Simulation summary

compound & space group & case & theory & cleavage energy [J/m²] \\
\hline
rhombohedral Ga1 In1 S2 & R3m, No. 160 & 2D sheet, 1 layer & SevenNet-0+D3(BJ) (machine-learned potential) & 0.28 \\
Sn2SeTe & P21/m & sheet, 2 layers & r²SCAN+rVV10 & 0.48 \\
γ-gallium monoselenide & R3m, No. 160 & 2D sheet, 2 layers & PBE+D3(BJ) & 0.31 \\
1T-VTe2 & P-3m1 & sheet, 2 layers & PBE+D3(BJ) & 0.66 \\